- (110) Zn2AgPd surface (Fm-3m), film thickness 10.8 Å: HISS calculated E_g 0.00 eV
- Sc4CSe2S (Cmmm): HISS calculated E_g 0.00 eV
- Nb2O2F3 (C2/c): PBEsol+DMFT calculated E_g 0.00 eV
- Mg4Sc5Al (P4/mmm), (110) surface, 7.4 Å film: HISS calculated E_g 0.00 eV
- GaSbO4 (C2/m): HSE06 calculated E_g 3.30 eV
- Co3Mo2Nb2 (P3m1): HISS calculated E_g 0.00 eV
- RuCoNi2 (P-6m2), (11-20) surface, 3.8 Å film: HISS calculated E_g 0.00 eV
- Mo5S6Se4 (Cm), 2D slab, number of layers: 2: HISS calculated E_g 1.73 eV
- (010) In2Pd surface (Fddd), film thickness 4.9 Å: HSE06 calculated E_g 0.00 eV
- Ca4Cu3NiSi8 (C2/m): HISS calculated E_g 0.00 eV
- Ga3NiSc3Ge2 (P-62m): PBEsol calculated E_g 0.00 eV
- MgPt2La2 (P4/mbm): HSE03 calculated E_g 0.00 eV